DFT results

substitutional Sb on the Ta site in amorphous Ta4N5, mean value over the sites sampled by RPBE on r2SCAN geometries (remark: not checked against measurements; a learned potential made the glass; other atoms move most in some hops; some hops don't start from their lowest state; sites were chosen for an easy hop of the host's atom) → barrier to hop into a neighbouring Ta vacancy 0.70 eV
substitutional Y on the Ta site in amorphous Ta4N, mean value over the sites sampled by DFT-r2SCAN (remark: not checked against measurements; a learned potential made the glass; only 1 site gave a value; sites were chosen for an easy hop of the host's atom) → barrier to hop into a neighbouring Ta vacancy 0.18 eV, activation energy of the vacancy hop relative to Ta's own (barrier difference less binding) -1.71 eV